Computed values

PBEsol ΔSCF on r2SCAN+rVV10 geometries gives a surface Zr atom (bonded to 6 O, and to F of the adsorbate; 1.2 Å below the adsorbate-free surface's top heavy atom) beside intact adsorbed CF4 on bare monoclinic ZrO2(-111) (coverage 0.75 per nm²) (remark: its lab check passed, but had no case like this; less sure for a transition metal in a compound) a Zr 3d5/2 CLS relative to the substrate component of 0.19 eV.